In experiments on unstrained Ni1 O1 (Fm-3m), the density is 6.8 g/cm³ (crystallised). At the PBEsol level, Ni1 O1 (space group No. 131) (+2% strain applied along the [100] axis) shows a lattice constant c of 4.928 Å, a theoretical density of 6.394 g/cm3, an average nearest-neighbor distance of 1.864 Å, a min. Ni–1NN distance of 1.860 Å, a maximum distance from Ni to its first-shell neighbors of 1.874 Å and a mean lateral strain ε_lat of -0.462 %. Experimentally, unstrained GeO2 (rutile, P42/mnm) has a density of 6.2777 g/cm³ (298 K, X-ray density). Experimentally, unstrained GeO2 (tetragonal, P42/mnm) has a = 4.404, c = 2.858 Å. At the PBEsol level, rutile GeO2 (+1% strain applied along the [100] axis) shows a lattice constant c of 2.882 Å, a theoretical density of 6.123 g/cm3, an average nearest-neighbor distance of 1.885 Å, a min. O–1NN distance of 1.885 Å, a maximum distance from O to its first-shell neighbors of 1.923 Å and a mean lateral strain ε_lat of -0.325 %.